Computed values

At the r²SCAN on HSE06 geometries level, a scandium–titanium defect pair (Sc(Si)–Ti(Si)) in 4H-SiC (4H polytype, charge 0, spin 1/2, on the quasi-cubic site of Si and the quasi-cubic site of Si, about C1 symmetry, nucleus: C with 4 Si at 1.87 to 1.90 Å, 2.8 Å from the atom with the most spin, the lower in isotropic coupling's size of 2 such) (remark: in a test radical the isotropic part was over 25% off the all-electron value) shows an isotropic ¹³C hyperfine coupling a of 17.3 MHz and an axial ¹³C hyperfine coupling b (A∥ = a + 2b) of 7.30 MHz.
At the r²SCAN on HSE06 geometries level, substitutional nickel in cubic diamond (C) (charge -2, spin 1, about C3v symmetry, nucleus: C with 4 C at 1.54 to 1.55 Å, 2.96 Å from the atom with the most spin, mean of 3 alike) (remark: in a test radical the isotropic part was over 25% off the all-electron value) shows an isotropic ¹³C hyperfine coupling a of 4.05 MHz and an axial ¹³C hyperfine coupling b (A∥ = a + 2b) of 0.42 MHz.